- breaking of the Si-N bond of the SiN_x model cluster Si(OH)<sub>3</sub>-NH<sub>2</sub> by the H<sub>3</sub>PO<sub>4</sub>/H<sub>3</sub>O⁺ pair in water, associative route in 1 M pre-associated etchant with 3 extra explicit solvent waters: LC-ωPBE-D3(BJ)/SMD//B3LYP-D4 (remark: this method missed its lab check; the change with temperature is unreliable; ωB97M-V's Si-N barriers are far below those from measured etch rates) log10 of the Eyring rate per bond in s⁻¹ (80 °C, 1 mol/L of preassociated etchant) 8.7, log10 of the Eyring rate per bond in s⁻¹ (160 °C, 1 mol/L of preassociated etchant) 9.7
- Br-transfer step from adsorbed SiBr(CH<sub>3</sub>)<sub>3</sub> to the Mo(110) surface, SiBr(CH<sub>3</sub>)<sub>3</sub>* → Si(CH<sub>3</sub>)<sub>3</sub>* + Br*: optB88-vdW//rev-vdW-DF2 (remark: not checked against measurements) reaction energy (each species adsorbed separately) -1.60 eV
- gas-phase dissociative electron attachment e⁻ + GaCl2(OSiMe3) → GaCl2⁻ + OSiMe3: PBE0-D3(BJ)//ωB97X-D3(BJ) (remark: not checked against measurements) thermochemical threshold energy at 0 K 1.27 eV
- aqueous [In(C6H4O2)(H2O)4]⁺, octahedral, singlet, ligand bound by 2 phenolic O; ligand, in any protonation state: catecholate: B3LYP-D4/C-PCM with no outer waters bond length from In to the ligand's phenolic O 2.108 Å, shortest bond length from In to water 2.230 Å, longest bond length from In to water 2.279 Å
- AlIr (space group Pm-3m), substitutional nickel on the iridium site: PBEsol + defect scattering theory (remark: not checked against measurements; may not be converged with the cell's size; spin-orbit coupling would change it; it's magnetic in only some functionals) residual resistivity in the dilute limit 9.39 μΩ cm per at.%
- ZrB2 (space group P6/mmm), AlB2-type structure, in shear on (10-11) along [-12-10], other stresses relaxed: DFT-r2SCAN strain normal to the plane (at 1.4% shear strain) 0.0 %, strain normal to the plane (at 3.5% shear strain) 0.1 %, strain normal to the plane (at 7% shear strain) 0.3 %, strain normal to the plane (at 10.5% shear strain) 0.8 %, strain normal to the plane (at 14% shear strain) 1.4 %, strain normal to the plane (at 17.5% shear strain) 2.2 %
- Cl-exchanged α-cristobalite SiO<sub>2</sub>(101) (initially 4.9 single silanols per nm², 3.7 OH per nm² replaced by Cl), reaction OH(surface) + 1/2 Cl2(g) → Cl(surface) + 1/2 O2(g) + 1/2 H2(g), cell area 1.63 nm²: r²SCAN+rVV10 (remark: not checked against measurements) mean reaction energy (from zero up to this coverage) 1.71 eV
- free-standing Hf<sub>0.5</sub>Zr<sub>0.5</sub>O<sub>2</sub> slab (parent phase: monoclinic P21/c, orientation: (001), cation layers: 6), Hf and Zr on alternating planes, each surface covered with 1 H<sub>2</sub>O per 27 Å² cell: PBEsol on r²SCAN+rVV10 geometries (remark: not checked against measurements; sensitive to the arrangement of H) magnitude of the difference between its faces' vacuum levels 0.09 eV
- interstitial C in the subsurface of Si-terminated NiSi<sub>2</sub>(111), 2.0 C/nm², most stable site at a depth of 2.58–5.16 Å: BEEF-vdW on rescaled rev-vdW-DF2 geometries (remark: the same calculation in rev-vdW-DF2 missed its lab check on pure metals; a whole plane shifted sideways, so it may depend on the slab's size) absorption energy (C taken from gaseous CH4 minus 2 H2, negative if exothermic) 4.32 eV, energy relative to C on the surface 0.98 eV
- Cu(111) with adsorbed CH<sub>2</sub>NCH: rev-vdW-DF2 shortest bond from adsorbate C to surface Cu 1.99 Å, shortest bond from adsorbate N to surface Cu 1.98 Å, longest C-H bond length within the adsorbate 1.10 Å, longest C-N bond length within the adsorbate 1.40 Å
- Al<sub>7</sub>Au<sub>3</sub>Lu (space group R-3c), relaxed using the r2SCAN functional: r²SCAN + Boltzmann transport with a constant relaxation time (remark: this method missed its lab check on Hall coefficients for a constant mean free path; so anisotropic that a polycrystal's value can lie far from the mean) ordinary weak-field Hall coefficient at 295 K (negative if electron-like) (field along a) 8.30 ×10⁻¹⁰ m³/C, ordinary weak-field Hall coefficient at 295 K (negative if electron-like) (field along c) 0.930 ×10⁻¹⁰ m³/C, ordinary weak-field Hall coefficient at 295 K (negative if electron-like) (averaged over directions) 5.85 ×10⁻¹⁰ m³/C
- ordered In<sub>0.125</sub>Al<sub>0.875</sub>N (space group Cm), interstitial chlorine, ordered alloy, chemical potentials referenced to the elemental phases: rev-vdW-DF2 with HSE06 band edges (remark: a lower state may be missing; not converged with the cell's size; not checked against measurements) formation energy with Fermi level in mid gap 5.03 eV, most stable charge with Fermi level in mid gap 1 e